{"compound": "Ag1 Au2 Cs1 Se2", "space_group": "C2/m", "system": "neutral Au_Cs defect, 36-atom cell, μi = μi(pure element)", "method": "revTPSS", "remark": "doubtful: it includes the strain energy of another functional's geometry", "defect formation energy [eV]": 4.26}
{"compound": "Ag3GeS4", "space_group": "I-42m", "system": "neutral Ge vacancy, 32-atom cell, from the pure elements", "method": "r2SCAN", "defect formation energy [eV]": 4.66}
{"compound": "Cr1 Nb2 Pt9", "space_group": "P4/mmm", "system": "neutral V_Pt defect (site 3 of 4), 24-atom cell, μi = μi(pure element)", "method": "PBEsol", "defect formation energy [eV]": 2.17}
{"compound": "LaRhCuZn", "space_group": "R3m", "system": "neutral Cu vacancy, 32-atom cell, from the pure elements", "method": "PBEsol", "defect formation energy [eV]": 0.53}
{"compound": "ordered Mg0.5Hg0.5S", "space_group": "R-3m", "system": "neutral Mg_Hg defect, 28-atom cell, μi = μi(pure element)", "method": "r2SCAN+rVV10", "remark": "doubtful: it includes the strain energy of another functional's geometry", "defect formation energy [eV]": -1.08}
{"compound": "Zr2SnS6", "space_group": "P-3m1", "system": "neutral Sn-on-S antisite (site 2 of 3), 36-atom cell, from the pure elements", "method": "HSE06+D3(BJ)", "remark": "doubtful: it includes the strain energy of another functional's geometry", "defect formation energy [eV]": 1.98}
{"compound": "Ru2CoCu", "space_group": "P-6m2", "system": "neutral Ru-on-Cu antisite, 36-atom cell, from the pure elements", "method": "SOGGA", "remark": "doubtful: it includes the strain energy of another functional's geometry", "defect formation energy [eV]": -0.22}
{"compound": "ordered Fe3Ge0.5Si0.5", "space_group": "P4/mmm", "system": "neutral V_Ge defect, 32-atom cell, μi = μi(pure element)", "method": "PET-OMat-S (machine-learned potential)", "defect formation energy [eV]": 2.12}
{"compound": "N6 Ti5 Zr1", "space_group": "P4/mmm", "system": "neutral N_i defect, 48-atom cell, μi = μi(pure element)", "method": "PBEsol", "defect formation energy [eV]": 3.12}
{"compound": "Al1 N1 Zr2", "space_group": "R-3m", "system": "neutral Al_Zr defect, 52-atom cell, μi = μi(pure element)", "method": "r2SCAN+SOC", "defect formation energy [eV]": 2.05}
{"compound": "Ge1 La2 S5", "space_group": "Pbam", "system": "neutral Li_i defect, 32-atom cell, μi = μi(pure element)", "method": "PBEsol", "remark": "doubtful: a reported test of magnetic order or of stability may not show what is said of it", "defect formation energy [eV]": -1.43}
{"compound": "ordered Si0.5Ge0.5", "space_group": "R3", "system": "neutral Ge_Si defect (next to 2 Ge and 2 Si), 32-atom host supercell, Ge-rich regime", "method": "r2SCAN+rVV10", "defect formation energy [eV]": 0.32}
{"compound": "Ba2 Pd1 Sr2", "space_group": "P4/mmm", "system": "neutral N_i defect, 30-atom cell, μi = μi(pure element)", "method": "HSE06", "remark": "doubtful: it includes the strain energy of another functional's geometry", "defect formation energy [eV]": -0.89}
{"compound": "WTiSn2S8", "space_group": "C2/m", "system": "neutral Sn vacancy, 24-atom cell, from the pure elements", "method": "PBEsol", "defect formation energy [eV]": 2.84}
{"compound": "Al2 As5 Ga4 P1", "space_group": "P1", "system": "neutral V_Al defect (site 1 of 2), 24-atom cell, μi = μi(pure element)", "method": "r2SCAN", "remark": "doubtful", "defect formation energy [eV]": 4.18}
{"compound": "W2MnB2", "space_group": "P4/mbm", "system": "neutral B interstitial, 30-atom cell, from the pure elements", "method": "r2SCAN", "remark": "not the ground state; doubtful", "defect formation energy [eV]": 2.50}
{"compound": "C6 Ta5 Zr1", "space_group": "P2/m", "system": "neutral V_Ta defect (site 3 of 3), 24-atom cell, μi = μi(pure element)", "method": "PET-OMat-S (machine-learned potential)", "defect formation energy [eV]": 4.55}
{"compound": "Ca2 Pt4 Si3 Zn1", "space_group": "P-4m2", "system": "neutral V_Pt defect (site 2 of 3), 40-atom cell, μi = μi(pure element)", "method": "WC", "remark": "doubtful: it includes the strain energy of another functional's geometry", "defect formation energy [eV]": 1.85}
{"compound": "As3 Cu4 Ge1 Sr2", "space_group": "P-4m2", "system": "neutral V_As defect (5-fold site), 30-atom cell, μi = μi(pure element)", "method": "PBEsol", "defect formation energy [eV]": 2.89}
{"compound": "Cl6 K1 Na2 Y1", "space_group": "R3", "system": "neutral V_Na defect (site 1 of 2), 30-atom cell, μi = μi(pure element)", "method": "r2SCAN+D3(BJ)", "defect formation energy [eV]": 5.56}
{"compound": "Ti5Cu2Al3", "space_group": "P-1", "system": "neutral Cu vacancy, 30-atom cell, from the pure elements", "method": "BEEF-vdW", "remark": "doubtful: it includes the strain energy of another functional's geometry", "defect formation energy [eV]": 1.86}
{"compound": "alpha-quartz SiO2", "space_group": "P3121", "system": "neutral Si vacancy, 27-atom cell, O-rich", "method": "r2SCAN+D4", "remark": "doubtful: it includes the strain energy of another functional's geometry", "defect formation energy [eV]": 7.76}
{"compound": "C2 Hf3 Sn2 Zr1", "space_group": "P3m1", "system": "neutral V_C defect (next to 3 Hf and 3 Zr), 32-atom cell, μi = μi(pure element)", "method": "optPBE-vdW", "remark": "doubtful: it includes the strain energy of another functional's geometry", "defect formation energy [eV]": 3.27}
{"compound": "Al3 Co1 Mg2", "space_group": "P6_3/mmc", "system": "neutral V_Mg defect, 36-atom cell, μi = μi(pure element)", "method": "LDA", "remark": "doubtful: it includes the strain energy of another functional's geometry", "defect formation energy [eV]": 1.85}
{"compound": "Cs2 F6 Na1 Tl1", "space_group": "Fm-3m", "system": "neutral V_Cs defect, 40-atom cell, μi = μi(pure element)", "method": "PET-OMat-S (machine-learned potential)", "defect formation energy [eV]": 5.84}
{"compound": "B1 N1 Ti2", "space_group": "Cmcm", "system": "neutral B_N defect, 32-atom cell, μi = μi(pure element)", "method": "PBEsol", "defect formation energy [eV]": 2.89}
{"compound": "Ag1 Hf1 Zr1", "space_group": "P4/nmm", "system": "neutral O_i defect, 24-atom cell, μi = μi(pure element)", "method": "r2SCAN", "remark": "doubtful", "defect formation energy [eV]": -5.89}
{"compound": "Hf2Ni2Si3", "space_group": "P21/m", "system": "neutral Ni interstitial, 28-atom cell, from the pure elements", "method": "r2SCAN", "defect formation energy [eV]": 1.67}
{"compound": "Ca1 Sc2 Zn9", "space_group": "C2/m", "system": "neutral Zn_Sc defect, 36-atom cell, μi = μi(pure element)", "method": "SevenNet-0 (machine-learned potential)", "defect formation energy [eV]": 0.91}
{"compound": "As1 In5 P1 Sb3", "space_group": "Imm2", "system": "neutral V_Sb defect (site 1 of 3), 30-atom cell, μi = μi(pure element)", "method": "PET-MAD-S 1.6 (machine-learned potential)", "defect formation energy [eV]": 2.29}
{"compound": "Mg6 O8 Si1", "space_group": "Fm-3m", "system": "neutral V_Mg defect, 60-atom cell, μi = μi(pure element)", "method": "r2SCAN", "defect formation energy [eV]": 9.29}
{"compound": "Ca2 Mn1 Rh3", "space_group": "R-3m", "system": "neutral Rh_Mn defect, 36-atom cell, μi = μi(pure element)", "method": "PBEsol", "defect formation energy [eV]": -0.38}